Simulation summary

rev-vdW-DF2 gives Mo(N(CH3)2)4 adsorbed on Si-terminated tetragonal MoSi2(112) precovered with 15.7 Si per nm² (1.65 nm² cell) (remark: the surface itself rearranges; the layer rearranges into a lower form than its reference; an adsorbed state may be short-lived; the search may have missed a lower arrangement of the layer; the layer is metastable) a shortest Mo-Si distance (adsorbate Mo, surface Si) of 2.66 Å, a shortest N-Si distance (adsorbate N, surface Si) of 1.83 Å, a longest intra-adsorbate Mo-N bond length of 2.34 Å and a longest intra-adsorbate C-N bond length of 1.48 Å.

rev-vdW-DF2 predicts that MoO(OH) adsorbed on Si-terminated Mo5Si3(110) has a shortest Mo-Si distance (adsorbate Mo, surface Si) of 2.39 Å, a nearest-neighbor distance from adsorbate Mo to surface Mo of 2.94 Å, a shortest O-Mo distance (adsorbate O, surface Mo) of 1.97 Å, a longest intra-adsorbate Mo-O bond length of 2.24 Å and a r(O–H) within the adsorbate of 0.97 Å.